1. Y3RuAl3Si2 (space group P-62m, #189): r2SCAN bulk modulus K 100 GPa